First-principles data

| formula | case | theory | remark | stable defect charge from VBM to CBM of amorphous InGa$_{3}$Zn$_{2}$O$_{8}$ [e] |
|---|---|---|---|---|
| substitutional Ga on an Al site near the amorphous Al$_{2}$O$_{3}$/amorphous InGa$_{3}$Zn$_{2}$O$_{8}$ interface | z = 0.2 Å into a-InGa$_{3}$Zn$_{2}$O$_{8}$ (z = 0 at interface 1), bonding neighbors: 5 O | r²SCAN | one site in one model; shallow levels aren't counted | 0.00 |